Computed values

| Compound | Space group | Case | Method | Remark | Result | observed |
|---|---|---|---|---|---|---|
| Ca3MoO6 | C2/m | - | hybrid DFT (HSE06) | - | mass density 3.969 g/cm³; average nearest-neighbor distance 2.030 Å; a-axis length 9.706 Å; b lattice parameter 5.712 Å; c 5.653 Å; conventional-cell β 123.5 deg | - |
| ordered Mg0.75Cd0.25Te | P-43m | - | DFT (r2SCAN) | - | a-axis length 6.488 Å; mass density 4.231 g/cm³; average nearest-neighbor distance 2.804 Å; average nearest-neighbor distance around Te (CN = 4) 2.809 Å | - |
| Ta3Tl | P4/mmm | - | DFT (PBEsol) | - | average volume per atom 19 Å3/atom | - |
| ZrNbW2C2 | Pm | - | SevenNet-0 (machine-learned potential) | - | bulk modulus 254 GPa | - |
| Al3 In3 Mn2 Ru4 | I4/mmm | on the lattice of Mn2Fe4Al3In3 | r2SCAN+rVV10 | - | DOS within ~0.4 eV of EF 0.806 states/eV per atom; spin polarization around the Fermi energy -34.78 %; highest spin moment of any atom 3.624 μ_B | - |
| As4 Be2 Si1 Sn1 | I-4 | -0.8% biaxial strain in the (110) plane | DFT (r2SCAN) | without LO-TO splitting | highest Γ-point phonon frequency 559 cm⁻¹ | - |
| K1 Na1 Te2 Zn1 | I-4m2 | - | vdW-DF3-opt1 | - | bulk modulus 22 GPa | - |
| S1 Ta3 Te1 | Cmcm | - | DFT (r2SCAN) | - | DOS within ~0.4 eV of EF 0.554 states/eV per atom | - |
| Cu4 Er1 Pd1 | F-43m | - | DFT (PBEsol) | - | DOS within ~0.2 eV of EF 1.724 states/eV per atom; spin polarization around the Fermi energy -72.77 %; highest spin moment of any atom 2.584 μ_B | - |
| ordered BaS0.5Te0.5 | R3m | - | HSE12s | - | calculated band gap Eg 2.4 eV | - |
| Ca1 Ga4 Ti2 | I4/mmm | - | AM05 | - | average volume per atom 17 Å3/atom | - |
| Al2 As2 Ca1 | R-3m | - | r2SCAN0 | - | calculated minimum direct band gap 2.477 eV | - |
| ordered In0.5Al0.5Sb | Pmm2 | - | hybrid DFT (HSE06) | - | calculated band gap Eg 1.1 eV | - |
| Cd1 F6 Pb1 | R-3 | - | DFT (PBEsol) | - | lowest optical-branch frequency at the BZ center (negative for an imaginary mode) 92.40 cm⁻¹; direction-averaged optical dielectric constant 2.713; direction-averaged n(0) 1.647; extraordinary minus ordinary refractive index 0.033 | - |
| wurtzite cadmium selenide | - | -1.5% uniaxial strain along [11-20] | hybrid DFT (HSE06) | - | calculated band gap Eg 1.5 eV | unstrained CdSe (P63mc): band gap 1.73 eV (bulk) |
| cobalt monosilicide | Pnma | +2.4% biaxial strain in the (001) plane | optB88-vdW | - | DOS within ~0.2 eV of EF 0.771 states/eV per atom; energy relative to the unstrained structure 13.17 meV per atom; half-trace of the in-plane stress tensor (compression negative) 6.934 GPa | - |
| Zn6Te5S | Cm | -1% biaxial strain in the (001) plane | DFT-LDA | - | calculated minimum direct band gap 1.067 eV | - |
| ordered Si0.5Ge0.5 | Amm2 | - | PET-MAD-S 1.6 (machine-learned potential) | - | average volume per atom 21 Å3/atom | - |
| ScIr2NiB | P4/mmm | - | DFT-LDA | - | DOS within ~0.2 eV of EF 0.168 states/eV per atom | - |
| Sr2PtAgN | P4/mmm | - | HSE03 | - | lowest optical-branch frequency at the BZ center (negative for an imaginary mode) 44.27 cm⁻¹ | - |
| Hf1 Pd1 Zr2 | P4/mmm | - | DFT (r2SCAN) | doubtful | free-carrier plasma energy in the c direction 3.608 eV; c-axis resistivity–mean free path product 14.28 10⁻¹⁶ Ω m² | - |
| Nb3 Pd2 Zr5 | Amm2 | - | vdW-DF3-opt2 | - | DOS within ~0.4 eV of EF 1.160 states/eV per atom | - |
| Y2AsO2 | I4/mmm | - | DFT (PBEsol) | - | formation energy -2.8 eV atom⁻¹ | - |
| rhombohedral tungsten disulfide | - | +2.4% shear strain between [11-20] and [1-100] | DFT-LDA | - | calculated minimum direct band gap 1.907 eV | unstrained WS2 (3R, R3m): smallest direct gap 2.06 eV (77 K, A exciton transition energy, exciton binding not added) |
| Ca1 Mg1 Sr1 Te3 | C2/c | - | CAM-B3LYP | - | calculated band gap Eg 5.0 eV | - |
| Cu2 Ni1 Ta1 | P4/mmm | - | DFT (PBEsol) | - | average volume per atom 13 Å3/atom | - |
| Hg2 Pb3 S1 Se4 | R3m | - | HISS | - | average volume per atom 34 Å3/atom | - |
| Cr4Te3Se5 | R3 | - | hybrid DFT (HSE06) | - | total magnetic moment per atom 1.2 μ_B/atom | - |
| ScGaAlN3 | I4mm | - | SCAN | doubtful: it includes the strain energy of another functional's geometry | formation energy -1.2 eV atom⁻¹ | - |
| Al2 Cu1 Zr1 | P4/mmm | - | hybrid DFT (HSE06) | - | average volume per atom 16 Å3/atom | - |
| CdHg3SeTe3 | Amm2 | - | hybrid DFT (HSE06) | - | calculated band gap Eg 0.2 eV | - |
| Ge2 S3 Se1 Sn2 | R3m | +3.38% shear strain between [1-100] and [0001] | DFT (PBEsol) | - | energy relative to the unstrained structure 3.025 meV per atom; shearing stress (τ) 1.394 GPa | - |